Calculated properties

| Compound | Space group | Case | Method | Result |
|---|---|---|---|---|
| BaNCSCl | P21/m | uniaxial strain ∥ [010]: +1.5% | DFT-PBE | energy relative to the unstrained cell 0.420 meV/atom; uniaxial stress, positive in tension 0.394 GPa |
| BiSb3Te6 | - | sheet, +2% biaxial strain in its plane | PET-OMat-S (machine-learned potential) | energy relative to the unstrained cell 5.338 meV/atom; mean in-plane stress, positive in tension 1.233 N/m |
| Co2PdNi3 | P3m1 | biaxial ε∥ = -4.5%, (0001) plane | PET-OMat-S (machine-learned potential) | energy relative to the unstrained cell 70.89 meV/atom; mean in-plane stress, positive in tension -23.96 GPa |
| ScV2N2Br | P-6m2 | +3% uniaxial strain along [1-100] | PET-OMat-S (machine-learned potential) | energy relative to the unstrained cell 8.092 meV/atom; uniaxial stress, positive in tension 6.199 GPa |